Relaxed structures from a DFT study of these cases:
- a 2-atom Mn cluster on TiN(111), with a full layer of O in the places of the next N
- a single Mn adatom on TiN(111), with a full layer of O in the places of the next N
- a 3-atom Mn cluster on TiN(111), with a full layer of O in the places of the next N
- a 4-atom Mn cluster on TiN(111), with a full layer of O in the places of the next N
- a 5-atom Mn cluster on TiN(111), with a full layer of O in the places of the next N
- a 6-atom Mn cluster on TiN(111), with a full layer of O in the places of the next N

They can include metastable forms and reference structures, such as a clean host or a free molecule. Learned potentials proposed many of the starting structures, and made any amorphous part.

A slab (MnN36O24Ti48, net moment 4.7 μB), relaxed in r2SCAN+rVV10 with the first 48 atoms held:
109
Lattice="10.3475 0 0 -5.1737 8.9612 0 0 0 27.7" pbc="T T F"
O 1.725 0 2
O 6.898 0 2
O -0.862 1.494 2
O 4.311 1.494 2
O 1.725 2.987 2
O 6.898 2.987 2
O -0.862 4.481 2
O 4.311 4.481 2
O -3.449 5.974 2
O 1.725 5.974 2
O -0.862 7.468 2
O 4.311 7.468 2
Ti 3.449 0 2.95
Ti 8.623 0 2.95
Ti 0.862 1.494 2.95
Ti 6.036 1.494 2.95
Ti -1.725 2.987 2.95
Ti 3.449 2.987 2.95
Ti 0.862 4.481 2.95
Ti 6.036 4.481 2.95
Ti -1.725 5.974 2.95
Ti 3.449 5.974 2.95
Ti -4.312 7.468 2.95
Ti 0.862 7.468 2.95
N 0 0 4.17
N 5.174 0 4.17
N 2.587 1.494 4.17
N 7.761 1.494 4.17
N 0 2.987 4.17
N 5.174 2.987 4.17
N -2.587 4.481 4.17
N 2.587 4.481 4.17
N 0 5.974 4.17
N 5.174 5.974 4.17
N -2.587 7.468 4.17
N 2.587 7.468 4.17
Ti 1.725 0 5.389
Ti 6.898 0 5.389
Ti -0.862 1.494 5.389
Ti 4.311 1.494 5.389
Ti 1.725 2.987 5.389
Ti 6.898 2.987 5.389
Ti -0.862 4.481 5.389
Ti 4.311 4.481 5.389
Ti -3.449 5.974 5.389
Ti 1.725 5.974 5.389
Ti -0.862 7.468 5.389
Ti 4.311 7.468 5.389
N 3.453 0 6.613
N 0.863 1.493 6.603
N 6.036 1.493 6.609
N 3.453 2.985 6.613
N 8.622 2.987 6.603
N 0.862 4.479 6.608
N 6.034 4.484 6.613
N -1.728 5.976 6.613
N 3.446 5.971 6.613
N -4.312 7.468 6.609
N 0.861 7.463 6.613
N 3.448 8.959 6.603
Ti 5.18 -0.001 7.829
Ti 10.345 0.001 7.812
Ti 2.571 1.492 7.827
Ti 7.762 1.492 7.812
Ti -0.003 2.983 7.809
Ti 5.18 2.984 7.829
Ti 2.58 4.473 7.828
Ti 7.767 4.466 7.827
Ti -0.004 5.965 7.828
Ti 5.17 5.979 7.829
Ti -2.593 7.471 7.829
Ti 2.593 7.479 7.829
N -0.862 1.494 9.037
N 4.315 1.493 9.07
N 1.734 3.001 9.052
N 6.88 2.989 9.052
N -0.855 4.496 9.052
N 4.311 4.48 9.072
N -3.451 5.977 9.07
N 1.722 5.97 9.07
N -0.863 7.467 9.072
N 4.319 7.451 9.053
N -3.439 8.947 9.052
N 1.707 8.959 9.053
Ti 0.91 1.494 10.18
Ti -1.748 3.029 10.18
Ti 3.425 8.92 10.179
Ti 3.466 0.008 10.316
Ti 6.066 1.494 10.301
Ti 3.468 2.984 10.318
Ti 0.849 4.458 10.302
Ti 6.035 4.5 10.316
Ti -1.737 5.989 10.318
Ti 3.438 5.965 10.315
Ti -4.326 7.494 10.301
Ti 0.86 7.454 10.315
O 2.585 1.494 11.239
O 5.184 2.989 11.244
O -2.586 4.479 11.239
O 2.582 4.469 11.243
O -0.008 5.965 11.243
O 5.166 5.981 11.244
O -2.59 7.477 11.244
O 2.587 7.468 11.24
O 0.01 8.959 11.244
O -0.029 0.05 11.357
O 7.818 1.494 11.357
O -0.029 2.937 11.356
Mn -0.862 1.493 12.481

A slab (MnN36O24Ti48, net moment 4.7 μB), relaxed in RPBE with the first 48 atoms held:
109
Lattice="10.3475 0 0 -5.1737 8.9612 0 0 0 27.7" pbc="T T F"
O 1.725 0 2
O 6.898 0 2
O -0.862 1.494 2
O 4.311 1.494 2
O 1.725 2.987 2
O 6.898 2.987 2
O -0.862 4.481 2
O 4.311 4.481 2
O -3.449 5.974 2
O 1.725 5.974 2
O -0.862 7.468 2
O 4.311 7.468 2
Ti 3.449 0 2.95
Ti 8.623 0 2.95
Ti 0.862 1.494 2.95
Ti 6.036 1.494 2.95
Ti -1.725 2.987 2.95
Ti 3.449 2.987 2.95
Ti 0.862 4.481 2.95
Ti 6.036 4.481 2.95
Ti -1.725 5.974 2.95
Ti 3.449 5.974 2.95
Ti -4.312 7.468 2.95
Ti 0.862 7.468 2.95
N 0 0 4.17
N 5.174 0 4.17
N 2.587 1.494 4.17
N 7.761 1.494 4.17
N 0 2.987 4.17
N 5.174 2.987 4.17
N -2.587 4.481 4.17
N 2.587 4.481 4.17
N 0 5.974 4.17
N 5.174 5.974 4.17
N -2.587 7.468 4.17
N 2.587 7.468 4.17
Ti 1.725 0 5.389
Ti 6.898 0 5.389
Ti -0.862 1.494 5.389
Ti 4.311 1.494 5.389
Ti 1.725 2.987 5.389
Ti 6.898 2.987 5.389
Ti -0.862 4.481 5.389
Ti 4.311 4.481 5.389
Ti -3.449 5.974 5.389
Ti 1.725 5.974 5.389
Ti -0.862 7.468 5.389
Ti 4.311 7.468 5.389
N 3.453 0.001 6.646
N 0.863 1.493 6.637
N 6.038 1.493 6.642
N -1.726 2.988 6.637
N 3.453 2.986 6.646
N 0.861 4.479 6.642
N 6.035 4.484 6.646
N -1.728 5.976 6.646
N 3.446 5.972 6.646
N -4.313 7.469 6.642
N 0.862 7.464 6.646
N 3.448 8.96 6.637
Ti -0.003 0.003 7.87
Ti 5.181 0 7.884
Ti 2.573 1.493 7.883
Ti 7.765 1.493 7.87
Ti -0.003 2.983 7.868
Ti 5.181 2.985 7.884
Ti -2.581 4.468 7.883
Ti 2.582 4.474 7.883
Ti -0.003 5.967 7.883
Ti 5.17 5.98 7.884
Ti -2.592 7.473 7.884
Ti 2.593 7.479 7.884
N -0.862 1.494 9.114
N 4.317 1.494 9.145
N 1.735 2.999 9.127
N 6.883 2.99 9.127
N -0.857 4.496 9.127
N 4.311 4.481 9.146
N -3.452 5.979 9.145
N 1.722 5.969 9.144
N -0.862 7.468 9.146
N 4.317 7.453 9.127
N -3.439 8.949 9.127
N 1.709 8.958 9.127
Ti 0.905 1.494 10.278
Ti -1.746 3.025 10.278
Ti 3.428 8.924 10.279
Ti 3.465 0.008 10.409
Ti 6.064 1.494 10.394
Ti 3.467 2.984 10.411
Ti 0.85 4.46 10.395
Ti 6.035 4.499 10.409
Ti -1.737 5.988 10.411
Ti 3.438 5.966 10.408
Ti -4.325 7.492 10.394
Ti 0.86 7.454 10.408
O 2.586 1.494 11.365
O 5.182 2.99 11.371
O -2.586 4.48 11.365
O 2.584 4.471 11.37
O -0.007 5.967 11.37
O 5.167 5.98 11.371
O -2.589 7.476 11.371
O 2.587 7.468 11.366
O 0.008 8.959 11.371
O -0.022 0.038 11.494
O 7.805 1.494 11.494
O -0.022 2.95 11.493
Mn -0.862 1.494 12.622

A slab (MnN36O24Ti48, net moment 4.4 μB), relaxed in PBEsol with the first 48 atoms held:
109
Lattice="10.3475 0 0 -5.1737 8.9612 0 0 0 27.7" pbc="T T F"
O 1.725 0 2
O 6.898 0 2
O -0.862 1.494 2
O 4.311 1.494 2
O 1.725 2.987 2
O 6.898 2.987 2
O -0.862 4.481 2
O 4.311 4.481 2
O -3.449 5.974 2
O 1.725 5.974 2
O -0.862 7.468 2
O 4.311 7.468 2
Ti 3.449 0 2.95
Ti 8.623 0 2.95
Ti 0.862 1.494 2.95
Ti 6.036 1.494 2.95
Ti -1.725 2.987 2.95
Ti 3.449 2.987 2.95
Ti 0.862 4.481 2.95
Ti 6.036 4.481 2.95
Ti -1.725 5.974 2.95
Ti 3.449 5.974 2.95
Ti -4.312 7.468 2.95
Ti 0.862 7.468 2.95
N 0 0 4.17
N 5.174 0 4.17
N 2.587 1.494 4.17
N 7.761 1.494 4.17
N 0 2.987 4.17
N 5.174 2.987 4.17
N -2.587 4.481 4.17
N 2.587 4.481 4.17
N 0 5.974 4.17
N 5.174 5.974 4.17
N -2.587 7.468 4.17
N 2.587 7.468 4.17
Ti 1.725 0 5.389
Ti 6.898 0 5.389
Ti -0.862 1.494 5.389
Ti 4.311 1.494 5.389
Ti 1.725 2.987 5.389
Ti 6.898 2.987 5.389
Ti -0.862 4.481 5.389
Ti 4.311 4.481 5.389
Ti -3.449 5.974 5.389
Ti 1.725 5.974 5.389
Ti -0.862 7.468 5.389
Ti 4.311 7.468 5.389
N 3.452 0.002 6.599
N 8.623 0.001 6.591
N 0.862 1.494 6.591
N 6.039 1.494 6.596
N -1.724 2.987 6.591
N 3.452 2.985 6.599
N 0.861 4.478 6.596
N 6.036 4.484 6.599
N -1.728 5.976 6.599
N 3.446 5.973 6.599
N -4.313 7.47 6.596
N 0.863 7.464 6.599
Ti -0.003 0.004 7.799
Ti 5.179 0.002 7.802
Ti 2.575 1.494 7.803
Ti 7.765 1.494 7.799
Ti -0.003 2.983 7.798
Ti 5.179 2.986 7.802
Ti -2.581 4.47 7.803
Ti 2.583 4.477 7.802
Ti -0.001 5.969 7.802
Ti 5.173 5.979 7.802
Ti -2.591 7.471 7.802
Ti 2.593 7.478 7.804
N -0.862 1.494 9.012
N 4.316 1.494 9.034
N 1.736 3 9.018
N 6.882 2.991 9.018
N -0.857 4.497 9.018
N 4.311 4.481 9.034
N -3.452 5.979 9.034
N 1.722 5.97 9.034
N -0.862 7.468 9.034
N 4.317 7.452 9.019
N -3.437 8.949 9.019
N 1.708 8.958 9.019
Ti 0.908 1.494 10.149
Ti -1.747 3.027 10.149
Ti 3.427 8.922 10.15
Ti 3.462 0.006 10.268
Ti 6.065 1.494 10.26
Ti 3.462 2.983 10.269
Ti 0.849 4.457 10.26
Ti 6.035 4.495 10.268
Ti -1.735 5.984 10.269
Ti 3.439 5.967 10.268
Ti -4.326 7.493 10.26
Ti 0.861 7.455 10.267
O 2.588 1.494 11.196
O 5.18 2.99 11.196
O -2.587 4.482 11.196
O 2.586 4.473 11.196
O -0.006 5.97 11.196
O 5.168 5.979 11.196
O -2.588 7.475 11.196
O 2.586 7.467 11.197
O 0.007 8.959 11.196
O -0.009 0.017 11.324
O 7.779 1.494 11.325
O -0.009 2.971 11.324
Mn -0.862 1.494 12.31

A slab (Mn2N36O24Ti48, net moment 10.6 μB), relaxed in r2SCAN+rVV10 with the first 48 atoms held:
110
Lattice="10.3475 0 0 -5.1737 8.9612 0 0 0 27.7" pbc="T T F"
O 1.725 0 2
O 6.898 0 2
O -0.862 1.494 2
O 4.311 1.494 2
O 1.725 2.987 2
O 6.898 2.987 2
O -0.862 4.481 2
O 4.311 4.481 2
O -3.449 5.974 2
O 1.725 5.974 2
O -0.862 7.468 2
O 4.311 7.468 2
Ti 3.449 0 2.95
Ti 8.623 0 2.95
Ti 0.862 1.494 2.95
Ti 6.036 1.494 2.95
Ti -1.725 2.987 2.95
Ti 3.449 2.987 2.95
Ti 0.862 4.481 2.95
Ti 6.036 4.481 2.95
Ti -1.725 5.974 2.95
Ti 3.449 5.974 2.95
Ti -4.312 7.468 2.95
Ti 0.862 7.468 2.95
N 0 0 4.17
N 5.174 0 4.17
N 2.587 1.494 4.17
N 7.761 1.494 4.17
N 0 2.987 4.17
N 5.174 2.987 4.17
N -2.587 4.481 4.17
N 2.587 4.481 4.17
N 0 5.974 4.17
N 5.174 5.974 4.17
N -2.587 7.468 4.17
N 2.587 7.468 4.17
Ti 1.725 0 5.389
Ti 6.898 0 5.389
Ti -0.862 1.494 5.389
Ti 4.311 1.494 5.389
Ti 1.725 2.987 5.389
Ti 6.898 2.987 5.389
Ti -0.862 4.481 5.389
Ti 4.311 4.481 5.389
Ti -3.449 5.974 5.389
Ti 1.725 5.974 5.389
Ti -0.862 7.468 5.389
Ti 4.311 7.468 5.389
N 3.451 -0.001 6.606
N 0.858 1.494 6.603
N 6.042 1.494 6.617
N -1.727 2.992 6.615
N 3.451 2.989 6.607
N 0.858 4.484 6.61
N 6.039 4.48 6.616
N -1.725 5.976 6.612
N 3.449 5.973 6.613
N 0.866 7.469 6.616
N 6.032 7.465 6.611
N 3.447 8.957 6.615
Ti 0.003 0.011 7.827
Ti 5.164 0.002 7.831
Ti 2.584 1.494 7.803
Ti 7.777 1.494 7.843
Ti 0.004 2.978 7.826
Ti 5.164 2.987 7.831
Ti -2.583 4.49 7.848
Ti 2.582 4.477 7.821
Ti -0.002 5.974 7.845
Ti 5.171 5.975 7.846
Ti -2.591 7.474 7.821
Ti 2.592 7.46 7.848
N 4.334 1.494 9.041
N 1.731 2.996 9.036
N -3.442 8.954 9.036
N 6.902 0.001 9.082
N 9.462 1.494 9.056
N 6.902 2.988 9.082
N -0.879 4.487 9.065
N 4.316 4.484 9.067
N -3.441 5.962 9.068
N 1.732 5.987 9.068
N -0.857 7.465 9.067
N 4.294 7.462 9.065
Ti 0.833 1.494 10.139
Ti 3.483 0.012 10.207
Ti 3.483 2.977 10.206
Ti 0.832 4.532 10.209
Ti 6.006 7.419 10.206
Ti 6.077 1.495 10.337
Ti -1.697 3.002 10.308
Ti 6.049 4.472 10.338
Ti 3.438 5.949 10.316
Ti -1.736 6.004 10.316
Ti 0.874 7.48 10.333
Ti 3.475 8.947 10.311
O 5.167 0.014 11.248
O 5.167 2.976 11.248
O 7.778 1.494 11.256
O 0.073 2.99 11.342
O -2.585 4.492 11.262
O -0.002 5.985 11.256
O 5.172 5.963 11.256
O 2.589 7.458 11.262
O -5.102 8.959 11.342
O 2.54 1.494 11.374
O 2.538 4.4 11.372
O -2.635 7.549 11.372
Mn 1.694 3.021 12.628
Mn -3.48 8.926 12.628

A slab (Mn2N36O24Ti48), relaxed in r2SCAN+rVV10 with the first 48 atoms held:
110
Lattice="10.3475 0 0 -5.1737 8.9612 0 0 0 27.7" pbc="T T F"
O 1.725 0 2
O 6.898 0 2
O -0.862 1.494 2
O 4.311 1.494 2
O 1.725 2.987 2
O 6.898 2.987 2
O -0.862 4.481 2
O 4.311 4.481 2
O -3.449 5.974 2
O 1.725 5.974 2
O -0.862 7.468 2
O 4.311 7.468 2
Ti 3.449 0 2.95
Ti 8.623 0 2.95
Ti 0.862 1.494 2.95
Ti 6.036 1.494 2.95
Ti -1.725 2.987 2.95
Ti 3.449 2.987 2.95
Ti 0.862 4.481 2.95
Ti 6.036 4.481 2.95
Ti -1.725 5.974 2.95
Ti 3.449 5.974 2.95
Ti -4.312 7.468 2.95
Ti 0.862 7.468 2.95
N 0 0 4.17
N 5.174 0 4.17
N 2.587 1.494 4.17
N 7.761 1.494 4.17
N 0 2.987 4.17
N 5.174 2.987 4.17
N -2.587 4.481 4.17
N 2.587 4.481 4.17
N 0 5.974 4.17
N 5.174 5.974 4.17
N -2.587 7.468 4.17
N 2.587 7.468 4.17
Ti 1.725 0 5.389
Ti 6.898 0 5.389
Ti -0.862 1.494 5.389
Ti 4.311 1.494 5.389
Ti 1.725 2.987 5.389
Ti 6.898 2.987 5.389
Ti -0.862 4.481 5.389
Ti 4.311 4.481 5.389
Ti -3.449 5.974 5.389
Ti 1.725 5.974 5.389
Ti -0.862 7.468 5.389
Ti 4.311 7.468 5.389
N 3.447 0.006 6.612
N 0.861 1.493 6.612
N 6.033 1.489 6.615
N 3.447 2.984 6.615
N 8.623 2.982 6.604
N 0.867 4.481 6.608
N 6.032 4.478 6.604
N -1.723 5.978 6.6
N 3.45 5.973 6.612
N -4.314 7.472 6.608
N 0.868 7.468 6.612
N 3.447 8.957 6.615
Ti 0.001 0 7.842
Ti 2.578 1.492 7.844
Ti 7.765 1.498 7.826
Ti -0.003 2.991 7.819
Ti 5.175 2.993 7.826
Ti -2.587 4.48 7.793
Ti 2.586 4.482 7.842
Ti -0.007 5.975 7.814
Ti 5.179 5.974 7.819
Ti -2.583 7.462 7.814
Ti 2.59 7.459 7.844
Ti -0.008 8.948 7.837
N 6.89 2.972 9.04
N -0.858 4.471 9.027
N 6.888 5.973 9.027
N 1.728 0.015 9.067
N 4.309 1.489 9.079
N 9.486 1.489 9.067
N 1.728 2.976 9.069
N 4.307 4.48 9.067
N 1.736 5.985 9.067
N -0.851 7.488 9.051
N 4.299 7.465 9.069
N 1.722 8.957 9.079
Ti -1.712 5.995 10.129
Ti 8.605 2.969 10.215
Ti 0.91 4.482 10.226
Ti 6.029 4.456 10.215
Ti -4.334 7.51 10.226
Ti 0.841 1.523 10.32
Ti 6.019 1.465 10.33
Ti 3.453 2.977 10.33
Ti 3.486 5.971 10.32
Ti 0.865 7.44 10.314
Ti -1.75 8.949 10.314
Ti 3.438 8.96 10.33
O 7.753 1.506 11.239
O 5.188 2.987 11.239
O -0.01 8.944 11.248
O 10.341 0.007 11.251
O 2.577 1.496 11.257
O -2.563 4.523 11.325
O 2.596 4.479 11.251
O -0.045 5.91 11.319
O -2.62 7.397 11.319
O 2.593 7.46 11.257
O -0.061 3.087 11.351
O 5.29 5.971 11.351
Mn -0.892 4.572 12.74
Mn -3.354 5.994 12.74

A slab (Mn2N36O24Ti48, net moment 0.1 μB), relaxed in r2SCAN+rVV10 with the first 48 atoms held:
110
Lattice="10.3475 0 0 -5.1737 8.9612 0 0 0 27.7" pbc="T T F"
O 1.725 0 2
O 6.898 0 2
O -0.862 1.494 2
O 4.311 1.494 2
O 1.725 2.987 2
O 6.898 2.987 2
O -0.862 4.481 2
O 4.311 4.481 2
O -3.449 5.974 2
O 1.725 5.974 2
O -0.862 7.468 2
O 4.311 7.468 2
Ti 3.449 0 2.95
Ti 8.623 0 2.95
Ti 0.862 1.494 2.95
Ti 6.036 1.494 2.95
Ti -1.725 2.987 2.95
Ti 3.449 2.987 2.95
Ti 0.862 4.481 2.95
Ti 6.036 4.481 2.95
Ti -1.725 5.974 2.95
Ti 3.449 5.974 2.95
Ti -4.312 7.468 2.95
Ti 0.862 7.468 2.95
N 0 0 4.17
N 5.174 0 4.17
N 2.587 1.494 4.17
N 7.761 1.494 4.17
N 0 2.987 4.17
N 5.174 2.987 4.17
N -2.587 4.481 4.17
N 2.587 4.481 4.17
N 0 5.974 4.17
N 5.174 5.974 4.17
N -2.587 7.468 4.17
N 2.587 7.468 4.17
Ti 1.725 0 5.389
Ti 6.898 0 5.389
Ti -0.862 1.494 5.389
Ti 4.311 1.494 5.389
Ti 1.725 2.987 5.389
Ti 6.898 2.987 5.389
Ti -0.862 4.481 5.389
Ti 4.311 4.481 5.389
Ti -3.449 5.974 5.389
Ti 1.725 5.974 5.389
Ti -0.862 7.468 5.389
Ti 4.311 7.468 5.389
N 8.627 0 6.613
N 0.862 1.493 6.609
N 6.038 1.493 6.603
N -1.721 2.987 6.613
N 3.448 2.989 6.603
N 0.861 4.484 6.613
N 6.036 4.481 6.608
N -1.727 5.972 6.613
N 3.447 5.977 6.613
N 0.862 7.467 6.609
N 6.035 7.464 6.613
N -1.726 8.959 6.603
Ti 0.008 0 7.831
Ti 5.173 0 7.811
Ti 2.587 1.493 7.811
Ti 7.748 1.493 7.827
Ti 0.007 2.985 7.83
Ti 5.173 2.985 7.807
Ti 2.593 4.47 7.827
Ti 7.755 4.474 7.829
Ti -0.004 5.981 7.831
Ti 5.171 5.966 7.829
Ti -2.581 7.477 7.83
Ti 2.582 7.473 7.83
N 4.312 1.495 9.031
N 1.709 0 9.054
N -0.858 1.495 9.071
N 1.71 2.989 9.054
N 6.907 3.001 9.053
N -0.862 4.481 9.073
N 4.319 4.495 9.054
N 1.724 5.978 9.072
N 6.896 5.971 9.071
N -0.855 7.454 9.054
N 4.312 7.468 9.073
N 1.734 8.949 9.054
Ti 6.083 1.497 10.188
Ti 3.428 3.029 10.188
Ti -1.746 8.924 10.187
Ti 8.642 0.012 10.314
Ti 0.897 1.496 10.299
Ti -1.702 2.987 10.317
Ti 0.863 4.503 10.314
Ti 6.025 4.461 10.301
Ti -1.734 5.968 10.313
Ti 3.438 5.993 10.318
Ti 0.847 7.499 10.299
Ti 6.035 7.457 10.313
O 7.758 1.496 11.241
O 0.012 2.99 11.247
O 2.59 4.479 11.241
O 7.755 4.468 11.247
O -0.007 5.984 11.248
O 5.166 5.963 11.247
O -2.586 7.47 11.243
O 2.583 7.48 11.247
O -5.162 8.96 11.248
O 5.136 0.069 11.34
O 2.665 1.495 11.339
O 5.135 2.92 11.338
Mn 4.312 1.494 12.565
Mn 4.247 1.54 15.163

A slab (Mn2N36O24Ti48, net moment 10.5 μB), relaxed in RPBE with the first 48 atoms held:
110
Lattice="10.3475 0 0 -5.1737 8.9612 0 0 0 27.7" pbc="T T F"
O 1.725 0 2
O 6.898 0 2
O -0.862 1.494 2
O 4.311 1.494 2
O 1.725 2.987 2
O 6.898 2.987 2
O -0.862 4.481 2
O 4.311 4.481 2
O -3.449 5.974 2
O 1.725 5.974 2
O -0.862 7.468 2
O 4.311 7.468 2
Ti 3.449 0 2.95
Ti 8.623 0 2.95
Ti 0.862 1.494 2.95
Ti 6.036 1.494 2.95
Ti -1.725 2.987 2.95
Ti 3.449 2.987 2.95
Ti 0.862 4.481 2.95
Ti 6.036 4.481 2.95
Ti -1.725 5.974 2.95
Ti 3.449 5.974 2.95
Ti -4.312 7.468 2.95
Ti 0.862 7.468 2.95
N 0 0 4.17
N 5.174 0 4.17
N 2.587 1.494 4.17
N 7.761 1.494 4.17
N 0 2.987 4.17
N 5.174 2.987 4.17
N -2.587 4.481 4.17
N 2.587 4.481 4.17
N 0 5.974 4.17
N 5.174 5.974 4.17
N -2.587 7.468 4.17
N 2.587 7.468 4.17
Ti 1.725 0 5.389
Ti 6.898 0 5.389
Ti -0.862 1.494 5.389
Ti 4.311 1.494 5.389
Ti 1.725 2.987 5.389
Ti 6.898 2.987 5.389
Ti -0.862 4.481 5.389
Ti 4.311 4.481 5.389
Ti -3.449 5.974 5.389
Ti 1.725 5.974 5.389
Ti -0.862 7.468 5.389
Ti 4.311 7.468 5.389
N 3.451 0 6.639
N 0.858 1.494 6.636
N 6.041 1.494 6.649
N -1.725 2.991 6.647
N 3.451 2.988 6.64
N 0.858 4.483 6.643
N 6.038 4.48 6.648
N -1.725 5.977 6.644
N 3.448 5.972 6.644
N 0.865 7.469 6.648
N 6.032 7.465 6.643
N 3.448 8.957 6.646
Ti 0.004 0.009 7.882
Ti 5.165 0.002 7.884
Ti 2.583 1.493 7.86
Ti 7.776 1.494 7.895
Ti 0.005 2.979 7.881
Ti 5.165 2.986 7.884
Ti -2.583 4.489 7.9
Ti 2.581 4.476 7.875
Ti -0.002 5.974 7.898
Ti 5.171 5.974 7.897
Ti -2.592 7.473 7.876
Ti 2.591 7.46 7.9
N 4.333 1.494 9.115
N 9.467 1.494 9.129
N 1.729 2.994 9.111
N -0.879 4.49 9.138
N 4.315 4.48 9.14
N -3.443 5.962 9.14
N 1.731 5.987 9.139
N -0.859 7.469 9.14
N 4.294 7.459 9.138
N -3.444 8.955 9.111
N 6.904 0.001 9.155
N 6.904 2.987 9.155
Ti 0.837 1.494 10.245
Ti 3.478 0.01 10.306
Ti 3.478 2.978 10.305
Ti 0.834 4.527 10.304
Ti 6.008 7.423 10.302
Ti 6.074 1.494 10.428
Ti -1.701 3.001 10.399
Ti 6.047 4.472 10.427
Ti -1.734 6 10.407
Ti 3.439 5.951 10.406
Ti 0.872 7.478 10.422
Ti 3.472 8.947 10.401
O 5.168 0.011 11.371
O 7.776 1.494 11.38
O 5.168 2.977 11.371
O -2.586 4.49 11.386
O -0.003 5.984 11.379
O 5.171 5.964 11.379
O 2.589 7.459 11.386
O 2.554 1.494 11.507
O 0.062 2.991 11.472
O 2.544 4.412 11.502
O -2.629 7.536 11.502
O -5.113 8.958 11.472
Mn 1.688 3.034 12.785
Mn -3.487 8.914 12.785

A slab (Mn2N36O24Ti48, net moment 10.2 μB), relaxed in PBEsol with the first 48 atoms held:
110
Lattice="10.3475 0 0 -5.1737 8.9612 0 0 0 27.7" pbc="T T F"
O 1.725 0 2
O 6.898 0 2
O -0.862 1.494 2
O 4.311 1.494 2
O 1.725 2.987 2
O 6.898 2.987 2
O -0.862 4.481 2
O 4.311 4.481 2
O -3.449 5.974 2
O 1.725 5.974 2
O -0.862 7.468 2
O 4.311 7.468 2
Ti 3.449 0 2.95
Ti 8.623 0 2.95
Ti 0.862 1.494 2.95
Ti 6.036 1.494 2.95
Ti -1.725 2.987 2.95
Ti 3.449 2.987 2.95
Ti 0.862 4.481 2.95
Ti 6.036 4.481 2.95
Ti -1.725 5.974 2.95
Ti 3.449 5.974 2.95
Ti -4.312 7.468 2.95
Ti 0.862 7.468 2.95
N 0 0 4.17
N 5.174 0 4.17
N 2.587 1.494 4.17
N 7.761 1.494 4.17
N 0 2.987 4.17
N 5.174 2.987 4.17
N -2.587 4.481 4.17
N 2.587 4.481 4.17
N 0 5.974 4.17
N 5.174 5.974 4.17
N -2.587 7.468 4.17
N 2.587 7.468 4.17
Ti 1.725 0 5.389
Ti 6.898 0 5.389
Ti -0.862 1.494 5.389
Ti 4.311 1.494 5.389
Ti 1.725 2.987 5.389
Ti 6.898 2.987 5.389
Ti -0.862 4.481 5.389
Ti 4.311 4.481 5.389
Ti -3.449 5.974 5.389
Ti 1.725 5.974 5.389
Ti -0.862 7.468 5.389
Ti 4.311 7.468 5.389
N 3.45 -0.001 6.594
N 0.859 1.494 6.592
N 6.041 1.494 6.603
N -1.725 2.992 6.601
N 3.45 2.988 6.594
N 0.858 4.483 6.598
N 6.039 4.481 6.601
N -1.725 5.977 6.599
N 3.449 5.972 6.599
N 0.865 7.468 6.601
N 6.032 7.466 6.598
N 3.448 8.957 6.601
Ti 0.003 0.008 7.806
Ti 5.166 0 7.805
Ti 2.584 1.493 7.786
Ti 7.776 1.494 7.816
Ti 0.003 2.98 7.806
Ti 5.167 2.987 7.804
Ti -2.583 4.489 7.821
Ti 2.582 4.476 7.801
Ti -0.003 5.975 7.819
Ti 5.171 5.973 7.819
Ti -2.591 7.473 7.801
Ti 2.591 7.46 7.822
N 6.905 0 9.044
N 4.335 1.494 9.006
N 9.465 1.494 9.021
N 1.729 2.995 9.006
N 6.905 2.987 9.045
N -0.88 4.492 9.031
N 4.316 4.481 9.032
N 1.73 5.986 9.031
N 6.904 5.962 9.031
N -0.858 7.468 9.032
N 4.293 7.457 9.031
N -3.445 8.954 9.006
Ti 0.835 1.494 10.108
Ti 3.483 0.009 10.171
Ti 3.482 2.979 10.17
Ti 0.831 4.529 10.172
Ti 6.005 7.421 10.17
Ti 6.073 1.494 10.287
Ti -1.702 3 10.262
Ti 6.047 4.472 10.287
Ti -1.734 5.999 10.27
Ti 3.439 5.951 10.27
Ti 0.872 7.477 10.284
Ti 3.471 8.948 10.264
O 5.17 0.011 11.202
O 7.774 1.494 11.209
O 5.171 2.977 11.202
O -2.587 4.489 11.214
O -0.004 5.985 11.211
O 5.17 5.963 11.211
O 2.588 7.46 11.214
O 2.566 1.494 11.328
O 0.057 2.99 11.303
O 2.546 4.412 11.329
O -2.628 7.536 11.329
O -5.117 8.959 11.303
Mn 1.69 3.011 12.509
Mn -3.484 8.937 12.509
